Calculations on the reaction O-InMe2* + O3 → O-InMe(CH2-OOOH)* (oxidant's insertion; following O-H* + InMe3 → O-InMe2* + CH4; the grafted In is bonded to one O and one OH of the surface) on bixbyite In2O3(111) ALD starting surface with 3.4 bridging hydroxyls (OH) per nm² (1.78 nm² cell) with r2SCAN+rVV10 yield a length of the new C-O bond in the product of 1.43 Å and a length of the new H-O bond in the product of 1.02 Å.